Calculated properties

silver orthovanadate in P$\bar{4}$3n, no. 218 by r²SCAN => calculated energy gap 1.06 eV
ordered In$_{0.75}$Al$_{0.25}$N in Cm, no. 8 by HSE06 => calculated energy gap 1.47 eV
aluminium titanate in Pnma, no. 62 by r²SCAN => calculated energy gap 3.53 eV
barium monoxide in P6$_3$/mmc, no. 194 by HSE06 => calculated energy gap 3.49 eV [experiment: BaO (rocksalt, Fm-3m): band gap = 4.0 eV]